Simulation summary

Crystal  Case  Method  Force pulling the Ti atom back toward the surface at 6.96 fs [eV/Å]  Force pulling the Ti atom back toward the surface at 14.36 fs [eV/Å]  Force pulling the Ti atom back toward the surface at 20.84 fs [eV/Å]  Force pulling the Ti atom back toward the surface at 29.42 fs [eV/Å]  Force pulling the Ti atom back toward the surface at 39.54 fs [eV/Å]  Force pulling the Ti atom back toward the surface at 49.66 fs [eV/Å]
initially clean TiN(100) in which N is replaced by 2 O, 8.4 per square nanometre  recoil ejection of Ti from the surface, kick along the outward normal to the Ti atom, which has 4 Ti-O bonds to the surface and lies 0.61 Å below the highest atom, 0.71 nm² cell at 0 K, one trajectory after a recoil of 15.6 eV  r2SCAN molecular dynamics  4.34  2.73  4.38  5.43  4.30  2.87